With GGA-PBEsol, we obtain for alpha-Sn (space group Fd-3m) a Vickers hardness (empirical estimate) of 3.379 GPa, a longitudinal speed of sound in a polycrystal of 3.569 km/s, a transverse speed of sound in a polycrystal of 1.984 km/s and an elastic Debye temperature of 201.8 K. As measured, Sn (Fd-3m) has a Debye temperature of 210 K (gray, calorimetric, low-temperature limit). As measured, Sn (I41/amd) has a Vickers hardness of 5 kgf/mm² and a transverse speed of sound of 1.67 km/s (293 K, isotropic solid). As measured, Sn (white, I41/amd) has a longitudinal speed of sound of 3.3 km/s (298 K).
Calculations on Ba2ZrTiO6 (space group P4/mmm) (-2.25% biaxial strain in the (001) plane, other dimensions held) with MACE-MPA-0 (machine-learned potential) yield an energy relative to the unstrained cell of 18.32 meV/atom and a mean in-plane stress, positive in tension of -9.778 GPa.
Calculations on NaInO2 (space group R-3m) (+2% uniaxial strain along [11-20], other dimensions held) with LAK (remark: doubtful) yield a hole mass (harmonic mean over directions) of 1.738 m_e.
Calculations on InAlSe$_{3}$ (space group P6$_{3}$/mmc, no. 194) (at 6 GPa) with LDA yield a volume of 21.8 Å³/atom.